| Crystal | System | Theory | Remark | Result |
|---|---|---|---|---|
| hydrogen-terminated silicon (111) with one Si-H bond per top-layer atom | etch step (*Si)Si(OH)3 + H2O(g) → *SiH + Si(OH)4(g) (H2O breaking the last Si-Si back bond; once the site has reacted with 2 H2O), 1.15 nm² slab model | r2SCAN+rVV10 | not checked against measurements | pre-reaction adsorption energy (negative = favorable) -0.52 eV |
| amorphous SiO$_2$ surface with an OH density of 4.1 nm⁻² | reaction O-H* + Si(nPr)(OMe)3 → O-Si(OMe)3* + C3H8 (first ligand exchange), lateral cell area of 1.45 nm² | rev-vdW-DF2//r2SCAN+rVV10 | not checked against measurements; one patch of a glass that a learned potential made | adsorption energy prior to reaction, negative for binding -1.35 eV; E(separated products) − E(separated reactants) -1.96 eV; reaction energy for the lowest-energy site found, between separated reactants and separated products -2.03 eV; E(adsorbed products) − E(separated reactants), before desorption -2.32 eV; energy cost of desorbing the gaseous product from the surface 0.36 eV |